Relaxed structures from a DFT study of an O vacancy near the interface of SiO2 on the polar faces of 4H-SiC (model 3)

They can include metastable forms and reference structures, such as a clean host or a free molecule. Learned potentials proposed many of the starting structures, and made any amorphous part.

A periodic cell (C182H16O123Si238), relaxed in HSE06:
559
Lattice="10.6704 11.089 0 -11.524 11.089 0 -0.2774 0.1456 26.3739" pbc="T T T"
C 4.1 4.499 0.603
C 3.264 7.487 0.572
C 3.682 15.583 0.597
C 2.839 18.577 0.59
C -0.976 3.015 0.742
C 5.499 9.646 0.681
C -5.598 9.653 0.686
C -3.498 11.884 0.676
C 7.596 11.879 0.681
C -6.505 12.619 0.711
C 4.595 12.617 0.709
C -1.402 14.104 0.739
C -4.405 14.859 0.677
C 6.702 14.857 0.68
C 0.029 0.058 0.755
C 1.948 2.186 0.759
C 1.141 5.223 0.755
C -1.811 5.97 0.804
C -4.794 6.714 0.766
C 6.301 6.712 0.766
C 0.324 8.174 0.802
C -2.593 8.982 0.825
C 8.506 8.982 0.817
C -8.695 10.415 0.837
C 2.405 10.414 0.84
C -0.396 11.145 0.757
C 1.521 13.273 0.758
C 0.718 16.31 0.752
C -2.237 17.059 0.791
C -0.101 19.263 0.799
Si -7.821 13.844 1.245
Si 3.278 13.842 1.242
Si 0.717 3.5 1.35
Si -2.257 4.245 1.331
Si 2.853 5.746 1.265
Si -6.094 7.946 1.304
Si 4.999 7.942 1.3
Si -6.92 10.889 1.29
Si 4.179 10.886 1.289
Si -1.759 12.356 1.285
Si 9.336 12.355 1.284
Si -4.796 13.121 1.315
Si 6.302 13.12 1.316
Si 0.292 14.588 1.349
Si -2.688 15.335 1.323
Si -5.692 16.074 1.305
Si 5.411 16.072 1.302
Si 2.431 16.83 1.266
Si -0.115 6.459 1.379
Si -3.077 7.207 1.359
Si 2.023 8.66 1.373
Si -0.876 9.448 1.418
Si -3.929 10.188 1.372
Si 7.167 10.183 1.371
Si -0.541 17.546 1.373
Si -3.505 18.295 1.35
Si 1.595 19.75 1.378
Si -1.302 20.537 1.413
Si -9.908 11.636 1.629
Si 1.191 11.635 1.631
C 0.74 3.5 3.239
C -2.25 4.237 3.224
C 2.877 5.734 3.179
C -3.088 7.217 3.24
C -6.094 7.943 3.201
C 5.001 7.942 3.198
C -3.936 10.164 3.244
C 7.16 10.162 3.242
C -6.935 10.889 3.203
C 4.163 10.888 3.203
C -1.799 12.365 3.207
C 9.296 12.365 3.206
C -4.802 13.112 3.203
C 6.294 13.112 3.204
C -7.808 13.852 3.17
C 3.29 13.851 3.17
C 0.315 14.587 3.239
C -2.677 15.326 3.217
C -5.675 16.07 3.195
C 5.424 16.069 3.195
C 2.453 16.819 3.179
C -3.514 18.305 3.234
C -0.104 6.461 3.261
C 2.035 8.666 3.262
C -0.925 9.427 3.293
C -0.531 17.548 3.255
C 1.608 19.755 3.264
C -1.352 20.515 3.288
C -9.916 11.632 3.418
C 1.183 11.632 3.42
Si 2.453 4.004 3.831
Si -3.529 5.475 3.841
Si 4.576 6.217 3.832
Si 6.715 8.431 3.849
Si -5.228 11.388 3.85
Si -3.09 13.599 3.84
Si 8.006 13.598 3.842
Si -6.094 14.346 3.821
Si 5.003 14.345 3.823
Si 2.027 15.091 3.833
Si -3.955 16.564 3.837
Si 4.151 17.305 3.833
Si 0.305 1.793 3.911
Si -0.539 4.737 3.867
Si 1.605 6.946 3.875
Si -1.377 7.697 3.887
Si -4.381 8.434 3.852
Si -7.36 9.169 3.864
Si 3.737 9.169 3.864
Si -2.223 10.653 3.879
Si 8.873 10.652 3.876
Si 5.868 11.387 3.85
Si -8.185 12.138 3.889
Si 2.913 12.138 3.891
Si -0.12 12.882 3.914
Si -0.965 15.825 3.864
Si 1.179 18.032 3.872
Si -1.804 18.785 3.881
Si 0.336 20.974 3.948
Si 0.764 9.885 3.951
C 2.46 4.001 5.733
C -3.524 5.474 5.737
C 4.584 6.216 5.729
C -4.379 8.428 5.745
C 6.718 8.426 5.742
C -5.225 11.382 5.742
C 5.871 11.381 5.744
C -3.088 13.599 5.738
C 8.006 13.599 5.739
C -6.084 14.344 5.72
C 5.012 14.344 5.723
C 2.034 15.088 5.737
C -3.949 16.562 5.733
C 4.157 17.304 5.73
C 0.317 1.787 5.788
C -0.528 4.74 5.759
C 1.609 6.952 5.767
C -1.38 7.696 5.776
C -7.36 9.172 5.758
C 3.737 9.173 5.76
C 0.76 9.9 5.825
C -2.23 10.646 5.77
C 8.866 10.645 5.766
C -8.197 12.134 5.773
C 2.901 12.133 5.778
C -0.108 12.875 5.793
C -0.953 15.826 5.757
C 1.183 18.037 5.764
C -1.806 18.782 5.771
C 0.332 20.988 5.82
Si -4.801 13.109 6.35
Si -5.66 16.072 6.348
Si 0.756 3.513 6.385
Si -2.237 4.242 6.358
Si 2.886 5.721 6.376
Si -0.097 6.465 6.392
Si -3.092 7.2 6.37
Si -6.085 7.934 6.372
Si 5.012 7.935 6.373
Si 2.04 8.668 6.416
Si -0.955 9.415 6.419
Si -3.942 10.147 6.373
Si 7.154 10.146 6.371
Si -6.927 10.892 6.383
Si 4.17 10.892 6.388
Si -9.915 11.64 6.404
Si 1.184 11.64 6.413
Si -1.811 12.371 6.389
Si 9.284 12.371 6.384
Si 6.293 13.109 6.352
Si -7.784 13.862 6.368
Si 3.313 13.861 6.375
Si 0.331 14.6 6.39
Si -2.661 15.33 6.357
Si 5.435 16.071 6.352
Si 2.46 16.807 6.378
Si -0.523 17.551 6.389
Si -3.518 18.287 6.366
Si 1.613 19.755 6.41
Si -1.382 20.501 6.412
C -2.225 4.245 8.238
C -4.8 13.104 8.231
C 6.293 13.104 8.235
C -7.789 13.859 8.247
C -2.649 15.333 8.238
C -5.66 16.072 8.233
C 5.435 16.07 8.239
C -3.509 18.288 8.249
C 0.763 3.511 8.273
C 2.885 5.723 8.266
C -0.088 6.474 8.281
C -3.082 7.201 8.253
C -6.086 7.929 8.26
C 5.01 7.931 8.262
C 2.037 8.673 8.306
C -0.949 9.418 8.31
C -3.937 10.137 8.26
C 7.157 10.136 8.258
C -6.933 10.888 8.263
C 4.163 10.888 8.271
C -9.917 11.64 8.296
C 1.181 11.639 8.308
C -1.803 12.365 8.264
C 9.29 12.365 8.258
C 3.307 13.856 8.258
C 0.339 14.597 8.28
C 2.458 16.808 8.269
C -0.514 17.56 8.278
C 1.611 19.759 8.298
C -1.377 20.505 8.301
Si -3.94 3.749 8.835
Si -4.365 14.839 8.831
Si 2.043 2.279 8.916
Si -0.949 3 8.871
Si 4.155 4.486 8.884
Si 1.183 5.237 8.911
Si -1.796 5.977 8.88
Si -4.787 6.708 8.868
Si 6.31 6.709 8.865
Si 3.308 7.436 8.927
Si -2.65 8.912 8.925
Si -5.649 9.654 8.883
Si 5.445 9.654 8.889
Si -8.637 10.398 8.914
Si 2.46 10.399 8.93
Si -0.53 11.143 8.944
Si 10.564 11.143 8.928
Si -3.512 11.867 8.863
Si 7.583 11.867 8.86
Si -6.518 12.622 8.868
Si 4.577 12.62 8.879
Si 1.617 13.365 8.933
Si -1.374 14.088 8.878
Si 3.726 15.571 8.895
Si 0.756 16.323 8.916
Si -2.222 17.064 8.878
Si 2.882 18.522 8.923
Si -0.095 19.28 8.944
Si -3.079 20 8.918
Si 0.332 8.194 8.953
C -0.945 2.988 10.748
C -3.933 3.75 10.697
C -4.776 6.71 10.744
C -3.514 11.854 10.733
C 7.579 11.854 10.73
C -6.526 12.621 10.749
C -4.357 14.84 10.692
C -5.203 17.802 10.741
C -0.111 0.061 10.836
C 1.18 5.239 10.808
C -1.776 5.98 10.763
C 3.301 7.43 10.837
C -2.634 8.901 10.839
C -5.65 9.646 10.765
C 5.444 9.647 10.775
C -8.638 10.401 10.806
C 2.459 10.402 10.827
C 4.569 12.617 10.764
C -9.475 13.374 10.822
C 1.623 13.368 10.846
C -1.369 14.076 10.756
C -7.375 15.574 10.774
C 3.719 15.567 10.791
C 0.752 16.324 10.815
C -2.201 17.068 10.76
C 2.875 18.515 10.831
C -3.065 19.989 10.829
C 0.342 8.209 10.873
C -0.532 11.151 10.859
C -0.086 19.294 10.862
Si -2.213 4.243 11.303
Si -5.221 4.98 11.304
Si -4.797 13.107 11.272
Si 6.299 13.106 11.28
Si -2.638 15.332 11.305
Si -5.646 16.071 11.295
Si 0.742 3.513 11.403
Si -3.071 7.154 11.436
Si -6.07 7.916 11.384
Si 5.026 7.916 11.391
Si -3.937 10.135 11.384
Si 7.159 10.134 11.381
Si -6.922 10.889 11.383
Si 4.173 10.888 11.409
Si -9.914 11.645 11.431
Si -1.852 12.379 11.433
Si 9.243 12.378 11.419
Si 0.316 14.599 11.42
Si -3.496 18.243 11.428
Si 2.876 5.697 11.47
Si -0.084 6.476 11.459
Si -9.044 8.693 11.489
Si 2.054 8.694 11.507
Si -0.94 9.436 11.531
Si 1.189 11.641 11.472
Si -7.759 13.865 11.463
Si 3.338 13.855 11.491
Si 2.447 16.785 11.479
Si -0.509 17.563 11.461
Si -1.37 20.523 11.508
C -2.182 4.255 13.124
C -5.237 4.986 13.117
C -4.802 13.087 13.079
C 6.295 13.084 13.088
C -2.607 15.344 13.125
C -5.662 16.076 13.108
C 0.714 3.519 13.281
C -6.063 7.884 13.254
C 5.036 7.88 13.265
C -3.95 10.111 13.256
C 7.15 10.108 13.252
C -6.902 10.885 13.264
C 4.198 10.879 13.298
C -9.912 11.679 13.311
C 9.188 12.391 13.342
C 0.289 14.603 13.301
C 2.871 5.672 13.425
C -0.057 6.489 13.373
C -3.066 7.105 13.361
C -9.009 8.723 13.423
C 2.092 8.72 13.448
C 1.194 11.671 13.368
C -1.907 12.392 13.358
C -7.723 13.872 13.441
C 2.442 16.762 13.437
C -0.482 17.576 13.378
C -3.489 18.192 13.35
C -0.93 9.461 13.5
C 3.378 13.855 13.488
C -1.361 20.549 13.466
Si 0.244 1.797 13.826
Si -2.808 2.656 13.847
Si 6.753 8.35 13.827
Si -4.352 8.354 13.835
Si -5.194 11.424 13.758
Si 5.91 11.42 13.769
Si -3.237 13.746 13.847
Si -0.575 4.763 13.877
Si -3.555 5.264 13.869
Si 4.639 6.135 13.851
Si -8.158 12.115 13.907
Si -0.181 12.881 13.86
Si -5.869 14.39 13.873
Si 5.231 14.389 13.889
Si -1.003 15.85 13.888
Si -3.982 16.352 13.864
Si 4.21 17.233 13.851
Si 2.392 3.912 14.031
Si 1.655 6.987 14.025
Si -1.378 7.681 14.015
Si -7.235 9.165 13.95
Si 3.868 9.155 13.978
Si -2.315 10.664 14
Si 8.789 10.66 13.982
Si 2.947 12.094 13.997
Si 1.228 18.086 14.033
Si -1.803 18.772 14.003
Si -10.283 9.996 14.058
Si 0.826 9.988 14.126
Si 1.969 14.997 14.052
C -3.922 3.732 15.092
C -4.357 14.82 15.086
O 0.091 1.866 15.436
O 6.045 11.641 15.383
O -5.075 11.654 15.371
O -0.864 4.847 15.509
O 4.861 5.933 15.461
O -6.237 5.966 15.46
H -1.396 7.635 15.496
O -4.385 8.266 15.459
O 6.736 8.251 15.452
O -8.101 11.938 15.529
O -0.334 12.947 15.47
O -1.303 15.925 15.519
H -1.825 18.746 15.485
O 4.249 9.128 15.616
O -6.861 9.155 15.579
O -2.641 10.691 15.631
O 8.48 10.669 15.617
O 3.026 11.859 15.627
O 2.044 3.637 15.662
O 1.766 7.155 15.662
O -10.078 10.251 15.702
O 1.628 14.711 15.681
O 1.339 18.289 15.67
O 1.063 10.206 15.784
H -3.915 3.73 16.176
H -4.354 14.814 16.17
Si -3.99 11.118 16.44
Si 7.14 11.1 16.437
Si 1.005 2.649 16.503
Si 5.592 8.731 16.484
Si -5.541 8.763 16.476
Si 0.596 13.724 16.529
Si -9.125 11.266 16.583
Si 2.017 11.194 16.744
Si -0.573 4.887 17.096
Si 4.739 6.036 17.056
Si -6.378 6.076 17.052
Si -0.996 15.974 17.104
Si 1.879 6.734 17.215
Si 1.442 17.855 17.226
O 6.334 9.945 17.265
O -4.797 9.966 17.264
O -9.825 12.543 17.32
O -3.633 12.311 17.447
O 7.524 12.299 17.428
O 1.295 12.538 17.36
O -0.017 3.419 17.493
O 0.627 5.833 17.529
O 3.209 5.885 17.492
O 5.265 7.513 17.489
O -5.884 7.559 17.493
O -0.417 14.518 17.512
O 0.183 16.953 17.508
O 2.764 16.984 17.479
O -8.375 10.553 17.808
O -5.988 15.931 17.77
O 5.117 15.99 17.758
O -1.765 5.52 17.995
O -2.184 16.596 18.018
O 1.836 7.879 18.355
O 1.401 18.953 18.411
Si 7.2 12.794 18.907
O 6.646 14.308 18.945
Si -3.917 12.754 18.951
O -4.452 14.276 19.025
Si 2.542 10.614 19.114
Si -5.769 15.198 19.191
Si 5.33 15.224 19.157
O -0.594 7.69 19.338
Si -1.476 6.315 19.406
Si -8.511 10.555 19.42
Si -1.908 17.394 19.431
O -1.008 18.759 19.417
Si 0.896 8.28 19.632
O 3.816 9.666 19.605
O 6.088 11.84 19.602
O -7.026 14.27 19.609
O 4.058 14.311 19.554
O 1.151 9.892 19.651
O -5.003 11.785 19.674
Si 0.491 19.326 19.711
O -9.931 9.847 19.828
O -2.518 12.638 19.756
O 8.573 12.705 19.759
O -7.262 9.64 19.916
O 2.671 12.065 19.882
O -3.366 17.837 19.947
O -2.921 6.738 19.97
O -8.453 12.052 20.057
O -5.082 5.236 20.306
O -0.705 5.23 20.343
O -5.527 16.338 20.305
O 5.824 7.9 20.396
O -1.15 16.308 20.377
O -5.221 7.884 20.517
Si 3.397 13.303 20.648
Si -7.664 13.296 20.746
Si -4.773 17.706 20.722
Si -4.311 6.576 20.766
Si 4.7 8.999 20.813
Si -6.32 8.955 21.035
O 1.293 7.714 21.111
Si 5.812 11.739 21.203
O 0.938 18.734 21.162
Si -5.244 11.708 21.285
Si -2.451 12.735 21.361
Si 8.6 12.797 21.365
O 5.489 10.203 21.571
O 4.563 12.681 21.586
O 2.452 14.167 21.638
O -5.513 10.18 21.741
O -6.493 12.653 21.663
O -8.575 14.201 21.719
O -1.703 3.211 21.784
Si -0.754 4.514 21.788
O 3.725 8.24 21.848
O -2.04 14.22 21.773
Si -1.183 15.575 21.812
O 7.137 12.337 21.922
O 2.745 5.768 22.029
O -7.285 8.157 22.044
O -1.407 11.688 21.997
O 9.666 11.779 22.012
O -3.913 12.333 21.958
O 2.379 16.811 22.073
Si 2.432 7.353 22.212
O -3.963 6.38 22.339
O -4.426 17.566 22.303
Si 2.047 18.384 22.29
O 0.692 4.148 22.372
O 0.268 15.286 22.431
Si 2.286 4.31 22.571
Si 1.876 15.356 22.572
O -1.441 5.561 22.788
O -1.969 16.554 22.802
O -2.318 9.596 23.281
O 8.749 9.663 23.275
Si -2.842 5.982 23.422
Si -3.333 17.114 23.398
Si -1.594 11.034 23.453
Si 9.491 11.091 23.454
O 2.054 7.642 23.798
O 1.596 18.699 23.852
O -0.128 11.045 24.127
O -11.232 11.069 24.119
O 2.31 15.258 24.148
O 2.673 4.242 24.159
O -2.47 7.252 24.327
O -2.839 18.379 24.254
Si -3.034 8.73 24.442
Si -3.445 19.836 24.426
O -3.324 4.88 24.471
O 6.477 8.62 24.547
O -4.641 8.663 24.532
O -2.516 11.881 24.46
O 8.586 11.94 24.476
O -3.923 16.102 24.482
O -6.311 15.126 24.635
O 4.857 15.241 24.613
O 4.078 6.391 24.75
O -7.134 9.115 24.699
O 3.988 9.096 24.668
O -5.17 11.145 24.693
O 5.963 11.093 24.673
O 6.675 13.508 24.678
O -4.314 13.559 24.668
O 3.632 17.492 24.762
Si 3.178 7.728 25.02
Si 3.884 4.811 25.1
Si -7.931 7.737 25.052
Si 3.48 15.907 25.093
Si -5.719 9.7 25.205
Si 5.396 9.667 25.201
Si -3.936 12.098 25.196
Si 7.151 12.082 25.204
Si -4.807 14.974 25.198
Si 6.328 14.966 25.199
Si -10.709 11.497 25.576
Si 0.392 11.489 25.579
O 1.36 1.976 25.732
O 0.932 13.059 25.732
O -2.541 9.402 25.816
O 8.564 9.411 25.809
O -9.364 10.562 25.803
O 1.74 10.559 25.806
H -1.218 3.185 26.019
H 0.805 5.359 26.031
H -5.051 6.864 26.046
H 6.046 6.857 26.046
H -6.777 12.747 25.987
H 4.325 12.745 25.985
H -1.641 14.269 26.016
H 0.384 16.445 26.029
H -2.058 6.134 26.089
H 0.041 8.331 26.079
H -2.484 17.225 26.075
H -0.378 19.421 26.077
